First-principles data

Formula  Space group  System  Method  Remark  Result  experimental value
AlCo  Pnma  -  MACE-MPA-0 (machine-learned potential)  -  E_form -0.37 eV/atom  AlCo (ξ): formation enthalpy -110 kJ/mol
B2SbAs  Cm, #8  +3% strain along the [100] axis, no transverse cell relaxation  DFT-LDA  -  calculated energy gap 0.51 eV  -
La2C2As4ClF  Pm, #6  -  rMS-RPBEl  -  calculated energy gap 0.57 eV  -
FeHgC4N4S4  I-4, #82  -  hybrid DFT (HSE06)  -  total magnetic moment per atom 0.29 μB/atom  -
CuAu3Fe  C2/c, #15  -  hybrid DFT (HSE06)  -  calculated energy gap 0.00 eV  -
Re2MoTe6  C2/m  at 8 GPa  hybrid DFT (HSE06)  -  density of states within about 0.2 eV of the Fermi energy 0.320 states/eV per atom  -
CuHg7  Cmmm, #65  -  DFT (PBEsol)  doubtful  mean NN distance 2.812 Å  -
K2ZnSnSe4  I-42m  -  AM05  -  harmonic average of the effective mass of holes over crystal directions 0.798 m_0  -
Co5W  Cmmm, #65  -  MACE-MPA-0 (machine-learned potential)  -  G_VRH 125.9 GPa; isotropic Young's modulus in the Voigt–Reuss–Hill (VRH) scheme 318.1 GPa; Poisson's ratio from the Hill-averaged bulk and shear moduli 0.263; aggregate compressional wave velocity VP 5.800 km/s; vt (polycrystal) 3.290 km/s; Debye temperature from elastic constants 484.1 K  -
Ga2CuCoSr  P4/mmm, #123  -  DFT-LDA  -  atomic volume 18.4 Å^3/atom  -
Cu3Ba2  R-3m, #166  -  DFT (r2SCAN)  -  atomic volume 28.8 Å^3/atom  -
high quartz (silicon(IV) oxide)  -  -  BKS (force field)  -  energy relative to the I41/amd phase -219.2 meV atom⁻¹  -
CuSrTeF  P4/nmm, #129  -  r2SCAN+D3(BJ)  -  atomic volume 20.3 Å^3/atom  -
AsNO  Cc, #9  constrained to the PNO lattice  GLLB-SC  -  harmonic average of the effective mass of holes over crystal directions 1.825 m_0  -
NiPt2Cu3  P3m1, #156  -  OFR2  -  density of states within about 0.2 eV of the Fermi energy 0.824 states/eV per atom; spin polarisation near the Fermi level -49.37 %; highest spin magnetic moment among all atomic sites 0.561 Bohr magnetons  -
Y3Pt2Ag3  P-62m  -  DFT-LDA  -  atomic volume 20.5 Å^3/atom  -
NbMnCdZnO6  P1, #1  opposite spins on successive (010) layers  hybrid DFT (HSE06)  -  calculated energy gap 2.72 eV  -
C4H9NO2Se  P-1, #2  -  HSE06+D3(BJ)  -  calculated energy gap 5.09 eV  -
Co3Ta4  P6/mmm, #191  -  MACE-MPA-0 (machine-learned potential)  without LO-TO splitting  highest phonon wavenumber at q = 0 (without LO–TO splitting) 258 cm-1  -
PbRb2I4  C2/m, #12  -  hybrid DFT (HSE06)  -  E_form -1.31 eV/atom  -
Pd2MgCaSi2  P-3m1, #164  uniaxially strained by +0.5% along [11-20]  SCAN+rVV10  -  density of states within about 0.2 eV of the Fermi energy 0.379 states/eV per atom  -
CrCu2GeSe4  I-42m, #121  -  PET-OMat-S (machine-learned potential)  -  E_form -0.22 eV/atom  -
neon (Ne)  Im-3m, #229  -  LDA+SOC  -  CBM effective mass 0.77 m_0  Ne (solid, Fm-3m): electron mass 0.5 m_e (from Wannier series of methyl iodide impurity, impurity absorption spectra)
Si4Ge3Sn  Amm2  at 4 GPa  GFN1-xTB (tight binding)  -  atomic volume 22.8 Å^3/atom  -
V4WIr5  P4/mmm  -  MACE-MPA-0 (machine-learned potential)  -  stiffness matrix element C44 122.0 GPa; Poisson's ratio from the Hill-averaged bulk and shear moduli 0.292; aggregate compressional wave velocity VP 5.284 km/s; vt (polycrystal) 2.864 km/s; Debye temperature from elastic constants 393.8 K  -
NaAs4N3O6  P6/mmm, #191  -  SOGGA  -  average electronic part of the relative permittivity 3.594; strong-absorption edge at α = 10 × 10⁴ cm⁻¹ 3.863 eV; optical reflectivity at a wavelength of 589 nm 13.19 %; refractive index at 589 nm 2.141; 589 nm extinction coefficient 0.000; refractive index at 193 nm 2.148  -
HfY2O5  Cmcm, #63  -1.2% equibiaxial strain in (001)  PBE0@PBE  -  calculated energy gap 6.70 eV  -
Zn5SeTe4  I-4m2  -  CAM-B3LYP  -  lowest optical phonon frequency at Γ (imaginary shown as negative) 47.98 cm-1  -
neptunium (Np)  P4/nmm, #129  +3% (001) biaxial strain, out-of-plane dimension fixed  DFT (PBEsol)  doubtful  mean carrier speed at the Fermi energy 1.831 10⁵ m/s  -
Cr3Pt2Pd5  P4/mmm  -  PBEsol+SOC  -  calculated energy gap 0.00 eV  -
SnTi3  Pm-3m, #221  -1.2% equibiaxial strain in (110)  PET-OMat-S (machine-learned potential)  -  atomic volume 17.7 Å^3/atom  -
NiCo2Fe  P4/mmm, #123  -  PET-OMat-S (machine-learned potential)  -  G_VRH 82.69 GPa; isotropic Young's modulus in the Voigt–Reuss–Hill (VRH) scheme 214.1 GPa; stiffness matrix element C11 235.9 GPa; stiffness matrix element C12 150.4 GPa; stiffness matrix element C13 144.3 GPa; stiffness matrix element C33 216.8 GPa  -